r²SCAN gives B6TaTiZr (P-6m2) an energy of formation of -0.96 eV/atom.
GGA-PBE predicts that F4MnRb (P4/mmm) has an energy of formation of -2.62 eV/atom.
GGA-PBE predicts that Co2MnV (Fm-3m) has an energy of formation of -0.10 eV/atom.
r²SCAN predicts that BiKPt (P213) has an energy of formation of -0.37 eV/atom.
r²SCAN gives Be4CoOs (Imm2) an energy of formation of -0.23 eV/atom.
r²SCAN predicts that Mg3SiTe (P4/nmm) has an energy of formation of -0.49 eV/atom.
r²SCAN+rVV10 predicts that RbLuAgTe4 (P4/nmm) has an energy of formation of -0.86 eV/atom.
r²SCAN gives HHf4Sb2 (P4mm) (no spin) an energy of formation of -0.45 eV/atom.
r²SCAN gives La5Pb3Se (P63/mcm) an energy of formation of -1.17 eV/atom.
r²SCAN+rVV10 gives O4TiV (Imm2) an energy of formation of -2.98 eV/atom.
r²SCAN+rVV10 predicts that Cs4TlBr5 (R-3m) has an energy of formation of -1.83 eV/atom.
r²SCAN gives H4InLi (I41/a) an energy of formation of 0.00 eV/atom.